crystal, space group, method, DOS near EF (about ±0.4 eV) [states/eV per atom]
RhMo3Nb4, Pmmm, r2SCAN+SOC, 0.630